DFT results

crystal  symmetry  system  measured  method  remark  result
Hg3Si4O8  R-3m  -  -  HSE06 hybrid DFT  -  volume per atom 23 Å3/atom
Li3NbSe4  Pmn21  -  -  r²SCAN+rVV10  -  total magnetic moment per atom 0.0 μB per atom
Hg4Zr5C2N2  P3m1  -  -  r2SCAN meta-GGA  -  ρ 10.09 g/cc; E_compound − E_competing phases 65 meV per atom; energy of cohesion 5.18 eV per atom; N(EF) 0.31 per eV per atom
barium tetrafluorostannate  P4/nmm  -  -  DD-r²SCANH with spin-orbit coupling  -  calculated electronic band gap 6.1 eV
Sc6MnCo2O12  I4_1/amd  -  -  r²SCAN+U+rVV10  -  rigidity modulus 72 GPa; Young's modulus E 188 GPa
BSe  R3m  -  -  r²SCAN+rVV10  -  interlayer sliding barrier 1.00 meV/Å^2; energy barrier for interlayer sliding at the more resistant gap if two exist 1.00 meV/Å^2
Y2Bi4O8Te  I4/mmm  (001) surface  -  r²SCAN+rVV10  may be polar  E_surf 0.8 J m⁻²
Fe3C  P6322  -  Fe3C (Pnma): saturation magnetisation = 1.495 T  OFR2  -  largest local moment 1.99 μ_B; spontaneous magnetization 1.81 T; magnitude of the spin polarisation P at the Fermi energy 24 %; E(lowest non-FM order) − E(FM) 84 meV per magnetic atom
Bi4IrMn  P2_12_12  -  -  r²SCAN+rVV10  -  ρ 11.72 g/cc; E_compound − E_competing phases 168 meV per atom; energy of cohesion 3.53 eV per atom; N(EF) 0.29 per eV per atom
TiTh2O6  C2/c  (310) face  -  r2SCAN meta-GGA  perhaps lowered by a distortion  E_surf 1.0 J m⁻²
SnIn4Pt6Nb2Hf4Sb  C2  -  -  r2SCAN meta-GGA  -  formation energy -0.8 eV per atom
InLaSeS2  Pnma  (121) face  -  r²SCAN+rVV10  -  IP 6.0 eV